Simulation summary

| Compound | Symmetry | Theory | Remark | Formation energy [eV/atom] |
|---|---|---|---|---|
| GaAl₂N₃ | P31m, No. 157 | TPSS | doubtful: it includes the strain energy of another functional's geometry | -1.16 |
| HfTi₂Se₆ | P3̄1m, No. 162 | DFT-LDA | - | -1.20 |
| KAgZn3SO3 | Cm | DFT (PBEsol) | - | -1.01 |
| KO₈ | I4mm, No. 107 | r2SCAN meta-GGA | - | -0.21 |
| SrCa₂Zn | P4mm, No. 99 | PET-OMAD-S (machine-learned potential) | - | -0.09 |
| SnSi₂CGe₂ | Imm2, No. 44 | DFT (PBEsol) | - | 0.36 |
| CaZn₅Te₆ | P3̄1m, No. 162 | DFT (PBEsol) | - | -0.34 |
| LaAgPt₂Al₂ | Cccm, No. 66 | PBEsol+SOC | doubtful: it includes the strain energy of another functional's geometry | -0.78 |